CaH in P4/nmm / r2SCAN+rVV10 / shear modulus: 18 GPa / Young's modulus: 44 GPa
Ge38BiSb7I8 in R3, #146 / HSEsol / calculated band gap: 1.7 eV
Cs2PtAs2 in Cmcm, #63, (100) surface plane / HSE06, as a correction to r2SCAN / ionisation energy by HSE06: 2.82 eV / electron affinity by HSE06: 1.26 eV
Sc2AsSe in P63/mmc, #194, (10-11) surface plane / r2SCAN / surface energy: 1.1 J/m²